harmonic transition-state theory on RPBE//rev-vdW-DF2 run on reaction Al(CH3CH(CH2)CH3)2I* → Al(CH3CH(CH2)CH3)I* + CH3CH(CH2)CH3* on Al/Cu-terminated θ-CuAl2(101) finished: decadic logarithm of the forward rate coefficient in s⁻¹ at 200 °C = 7.0, decadic logarithm of the forward rate coefficient in s⁻¹ at 300 °C = 8.0, decadic logarithm of the forward rate coefficient in s⁻¹ at 400 °C = 8.6, 300 °C reverse rate constant per site at unit coverages, log10(k/s⁻¹) = 5.2, reactive sticking coefficient at 300 °C (log10) = -9.1
r2SCAN+rVV10 run on vacancy-compensated La-doped ZrO2 in the antipolar Pbca structure, 6.25% La on cation sites, 1.56% V_O on O sites, clamped to the polar phase's (001) plane at -2% biaxial strain, in its own lowest orientation, one quasi-random Zr30La2O63 cell finished: effective coordination number of La = 6.5, average bond distance of La to its bonded neighbors = 2.392 Å, effective coordination number of Zr = 6.7, average bond distance of Zr to its bonded neighbors = 2.147 Å, effective coordination number of O = 3.3, average bond distance of O to its bonded neighbors = 2.151 Å
optB88-vdW//rev-vdW-DF2 run on Si3H8 adsorbed on Si-terminated MnP-structured RhSi(011) (b < a < c) precovered with 7.6 Cl nm⁻², 1.58 nm² cell (remark: the same calculation in rev-vdW-DF2 missed its lab check on clean surfaces; an adsorbed state may be short-lived) finished: binding energy to the surface (negative if bound) = -0.51 eV
r2SCAN ΔSCF on r2SCAN+rVV10 geometries run on hydroxylated α-Al2O3 (0001) facet with bridge-bonded OH at a surface concentration of 15.3/nm², C atom (in C8H11O2Si; bonded to 3 H and O; one of 2 alike) of the adsorbed product of the step O-H* + SiPh(OMe)3 → O-SiPh(OMe)2* + MeOH, coverage 0.73 per nm² (remark: not checked against measurements; the product may have lower forms) finished: initial-state part of the C 1s shift (relative to C bonded to 3 H and O in gaseous SiPh(OMe)3) = -0.06 eV
dielectric-dependent r2SCAN hybrid on r2SCAN geometries run on InP (F-43m), In vacancy at the P core of the Lomer edge dislocation, Burgers vector 1/2⟨110⟩, line along ⟨110⟩, glide plane (001), core structure: 5/7 ring, one defect per 16.7 Å of line (remark: the same calculation in r2SCAN missed its lab check in Si; includes the potential of a charged line, which depends on the cell; the crystal between the cell's cores is strongly sheared; a neighbour fills the vacancy at the core or in the bulk) finished: segregation energy to the dislocation for charge state +1, sign chosen so that positive means attraction = 2.28 eV
r2SCAN run on F-43m CdTe containing 2.3×10²⁰ cm⁻³ of Br_Te defects (1.56% of Te sites), periodic array of neutral dopants, at the undoped r2SCAN+rVV10 lattice, no spin-orbit coupling (remark: not checked against measurements) finished: rms electron–impurity matrix element times supercell volume at momentum transfer 0.42 Å⁻¹, 0.82 eV from the band edge = 180 eV Å³
BEEF-vdW on rev-vdW-DF2 geometries run on bare Ru(10-10), ordered monolayer of the amine C6H7N (R-NH2 → RNH2*, R = phenyl), 4.36 molecules per nm², 2 per cell (remark: not checked against measurements) finished: monolayer formation energy per molecule from the uncoated substrate and the vapor (negative values favorable) = -0.90 eV, bare-substrate work function = 4.97 eV
LAK on r2SCAN geometries run on a-GaZnO (Ga:Zn = 2:1), O atom (of a hydroxyl; neighbours Ga at 1.87 Å (which has 4 O), Ga at 1.96 Å (3 O); H at 0.969 Å; 0.97 Å from the defect) at an O vacancy holding two H (charge +2; as one H on metal and a hydroxyl; the missing O was bonded to 2 Ga and 1 Zn; nearest metals Ga at 1.8 Å, Ga at 1.9 Å, Zn at 3.2 Å, Ga at 3.4 Å and Ga at 3.5 Å) (remark: such values missed their lab check; a learned potential made the glass; the sign means little, as η is near 1) finished: ¹⁷O quadrupolar coupling constant C_Q = 7.61 MHz, quadrupolar asymmetry parameter ηQ = 0.90
r2SCAN run on GaSb-I, Sb vacancy next to a Be-for-Ga substitution, in its lowest form at each charge (remark: not checked against measurements) finished: V_rel (q = 0) = -25.7 Å³, lowest (most negative or least positive) strain derivative of the formation energy among defect orientations, (001) biaxial tension, q = 0 = 68 meV/%, maximum dE_f/dε over defect orientations for biaxial tensile strain in the (001) plane, charge state 0 = 159 meV/%, rate of change of the formation energy with uniaxial-stress tensile strain along [110], q = 0, lowest value over orientations = 13 meV/%, rate of change of the formation energy with uniaxial-stress tensile strain along [110], q = 0, highest value over orientations = 141 meV/%
r2SCAN + T-matrix and Boltzmann transport run on 4H-SiC (P63mc), H-for-C substitution, 4H polytype, quasi-cubic (k) C site, charge -1, H relaxed off the site, no free-carrier scattering, averaged over directions (remark: this method missed its lab check on dopants that give free carriers; the defect's scattering is probably a little low; rough, as a distortion around the defect is nearly unstable) finished: defect concentration nd that lowers κL by 10% at 300 K = 1.3e+18 cm⁻³, defect concentration nd that lowers κL by 50% at 300 K = 2e+19 cm⁻³
RPBE ΔSCF on r2SCAN+rVV10 geometries run on bare Pd(111), O atom (in C6H5CoO; bonded to C) of the adsorbed product of the step CoCp(CO)2 → Co(C5H5)(CO)* + CO*, coverage 0.95 per nm² (remark: not checked against measurements; may be in another magnetic state; the product may have lower forms) finished: EB(O 1s) plus adsorbate-free surface work function, minus EB of O bonded to C in gaseous CoCp(CO)2 = -2.69 eV
a mean-field microkinetic model on RPBE//rev-vdW-DF2 (worse than guessing on published processes) run on [RhCl(PF3)2]2 + HCOOH thermal ALD of Rh on an Rh(211) substrate, doses: 10 Pa for 2 s then 100 Pa for 10 s, with 5 s purges (remark: this model missed its lab check; every site acts as a step edge in the model; unlimited, CVD-like growth from an endless supply of gas) finished: net growth per cycle of rhodium at a deposition temperature of 400 °C = 22 atoms/nm²
PBEsol run on polar orthorhombic (Pca21) ZrO2, (101) film at 0% biaxial strain, uniform polarization reversal with oxygen crossing the cation planes, through Pbcm (remark: the same calculation in r2SCAN+rVV10 missed its lab check; real films switch at far lower fields) finished: intrinsic coercive field from the maximum slope of the switching path, forward = 14.8 MV/cm, Ec,int from the path's maximum slope, backward direction = 14.8 MV/cm
LAK on r2SCAN geometries run on amorphous mixed oxide of indium, gallium and zinc in the atomic proportions 3:2:1, O atom (bonded to 2 In and 1 Ga; 3.08 Å from the defect) at an O vacancy holding one H (charge -1; as H on metal; the missing O was bonded to 4 In; nearest metals In at 1.9 Å, In at 2.1 Å, In at 2.4 Å, In at 2.9 Å and Ga at 3.5 Å) (remark: such values missed their lab check; a learned potential made the glass; it may ionize in a larger cell; metals trap two of the electrons, and in HSE06 such forms are almost never as stable as charge +1) finished: ¹⁷O quadrupolar coupling constant C_Q = 4.53 MHz
RPBE at r2SCAN's lattice run on wurtzite AlN (P63mc), Mg on Al's site next to interstitial H, charge 0, Cs symmetry finished: H-N bond distance at the defect site = 1.040 Å, H···N distance from the defect H atom to the nearest acceptor it points toward = 2.168 Å
HSE06+D3(BJ) run on interstitial H near the interface of amorphous Al2O3 on SnO(001), 0.0 Å into the SnO from interface 1, bonded to 1 O at charge +1, bonded to 1 Sn at charge -1 (remark: one site in one model; the H stays a proton, with its electrons on the stack's own atoms; this method missed its lab check) finished: A_iso(119Sn) of the atom with the highest spin population, q = 0 = 593.4 MHz
HSE06 run on hexagonal BN, N antisite on the B site next to a N antisite on the B site, at the measured lattice, charge -1, spin 1/2, about C1 symmetry, nucleus: N with 3 N at 1.40 to 1.46 Å, part of the defect, 2.74 Å from the atom with the most spin (remark: a lower, rearranged state exists) finished: ¹⁴N A-tensor eigenvalue of smallest magnitude = 8.74 MHz, ¹⁴N HFC principal value Aii (second largest in magnitude) = 9.10 MHz, ¹⁴N HFC tensor principal value of greatest magnitude = 10.2 MHz, part of the ¹⁴N hyperfine constant a_iso due to core-electron spin polarization = 0.40 MHz
optB88-vdW on rev-vdW-DF2 geometries run on pristine Al(111), ordered monolayer of the alkyne C14H26 (R-C≡CH → RCC* + ½ H2, R = dodecyl) (remark: this kind of calculation missed its lab check) finished: SAM packing density with the lowest energy per adsorbate (3.63 vs 4.15 vs 4.84) = 3.63 molecules/nm²
PBEsol on rescaled r2SCAN geometries run on Al3Sc (Pm-3m), free-standing 2.03 nm diameter [110] nanowire, 110 atoms per repeat, as Al82Sc28, 300 K, current along the wire (remark: not checked against measurements; a slightly lower magnetic state may exist) finished: G_ball (ΔEF = -0.2 eV) = 14.4 G₀, G_ball (ΔEF = -0.1 eV) = 14.9 G₀, G_ball (ΔEF = +0.1 eV) = 12.9 G₀, G_ball (ΔEF = +0.2 eV) = 10.8 G₀
r2SCAN run on zinc-blende GaAs (F-43m), Na-for-Ga substitution, in its lowest form at each charge finished: ΔV_rel (q = -2, EF = EV) = 14.2 Å³, charge-state -2 relaxation volume, Fermi level pinned to the conduction band edge = -21.3 Å³, ∂E^f/∂ε_biax, (001) plane, tensile ε > 0, q = -2, EF = VBM = -73 meV/%, ∂E_form/∂ε for [110] uniaxial loading with free lateral relaxation, tensile strain positive, charge -2, Fermi energy at the VBM = -36 meV/%
RPBE run on NaCl (Fm-3m), in tension along [111], other stresses relaxed (remark: the same calculation in r2SCAN missed its lab check; in r2SCAN an instability sets in before the peak) finished: ideal tensile strength (first maximum of the true stress) = 9.64 GPa
r2SCAN+rVV10 run on aminated monoclinic HfO2(001) covered with bridging NH2 (3.8 per nm²) and bridging OH (3.8 per nm²), band of the bend of OH bonded to three Hf (the higher in wavenumber of 2 such; one mode per cell) at the reacting site after the step N-H* + HfCl4 → N-HfCl3* + HCl, 1.1 nm² cell (remark: not checked against measurements; the product may have lower forms) finished: IIR per cell (E ⊥ surface) = 0.8 km/mol
harmonic transition-state theory on RPBE//rev-vdW-DF2 run on HI* → H* + I* on I-precovered Mo(321) (6.3 I atoms/nm²), 1.11 nm² cell finished: 300 °C reverse rate constant per site at unit coverages, log10(k/s⁻¹) = -2.3
PBEsol (partly with r2SCAN force constants) + T-matrix and Boltzmann transport run on bixbyite In2O3 (Ia-3), C interstitial defect, charge +4, no free-carrier scattering (remark: the same calculation in r2SCAN missed its lab check on dopants that give free carriers; the defect's scattering is probably a little low) finished: κ_lat(300 K) at a defect concentration of 1×10¹⁷ cm⁻³ = 12.8 W/(m K), phonon thermal conductivity at 300 K and a defect density of 1 × 10¹⁸ cm⁻³ = 12.7 W/(m K), phonon contribution to the thermal conductivity at 300 K with 1 × 10¹⁹ defects per cm³ = 11.8 W/(m K), kph (300 K, defect conc. 1e20 cm⁻³) = 8.08 W/(m K)